DFT (PBEsol) gives K4AgAuBr10 (P4mm) a formation energy of -1.09 eV/atom.

r2SCAN+SOC predicts that Au3CuIn (P21/c) (remark: doubtful: it includes the strain energy of another functional's geometry) has a formation energy of -0.11 eV/atom.